Computed values

We ran r²SCAN+rVV10 with HSE06 band edges on R-3m Ti5Al2C3(0001) on I41/amd TiO2(112) (remark: this method failed a lab check: a barrier's change between two metals on one substrate) and found that its electron barrier is 0.17 eV and its hole barrier is 3.42 eV. We ran r²SCAN+rVV10 with HSE06 band edges on orthorhombic Ni3B(011)/cubic ZnS(110) (remark: this method failed a lab check: a barrier's change between two metals on one substrate) and found that its electron barrier is 1.55 eV and its hole barrier is 1.86 eV. We ran r²SCAN+rVV10 with HSE06 band edges on cubic LuRh2(110)/1:2 ordered perovskite Ba3MgNb2O9(11-20) (remark: this method failed a lab check: a barrier's change between two metals on one substrate) and found that its electron barrier is 0.53 eV and its hole barrier is 3.72 eV. We ran r²SCAN+rVV10 with HSE06 band edges on hexagonal AuSn(10-10)/monoclinic Pb2O3(10-1) (remark: this method failed a lab check: a barrier's change between two metals on one substrate) and found that its electron barrier is 0.19 eV and its hole barrier is 1.80 eV.